Crystal	Space group	Theory	Formation enthalpy [eV per atom]
Co2CrSi	Fm-3m	GGA-PBE	-0.31
Ge1 O3 Rb2	P-1	r²SCAN+U	-1.90